Computed values

Formula	Case	Theory	Remark	Result
Si0.5Ge0.5(100), dimers OH-terminated on Si and H-terminated on Ge, alternating sides along the row	band of the Ge-H stretch of GeH bonded to three Si (one mode per cell) at the reacting site before the step O-H* + SiMe3(NMe2) → O-SiMe3* + HNMe2, 1.2 nm² supercell	r²SCAN+rVV10	one random arrangement of the alloy	harmonic frequency 2042 1/cm; anharmonic wavenumber estimated from a Morse potential 1959 1/cm; vibrational wavenumber in the harmonic approximation with hydrogen exchanged for deuterium 1453 1/cm
water-induced W–N bond breaking at an oxidized tungsten nitride surface under aqueous conditions (cluster model: WO2(OH)-NHWO2OH)	hydrolysis in pure H₂O, 3 explicit waters in addition to the reactants	PBE0-D3(BJ)/SMD//B3LYP-D4	this method missed its lab check; the change with temperature is unreliable; the metal has fewer neighbors than in many solids, so may react far more easily than its film; the metal may hold too few waters; ωB97M-V's barriers on metals are below measured ones; forms with a further bridge, which can be much lower, were left out	log10 of the Eyring rate constant per bond (s⁻¹) in pure water at 80 °C 9.5; log10 of the Eyring rate constant per bond (s⁻¹) in pure water at 160 °C 10.1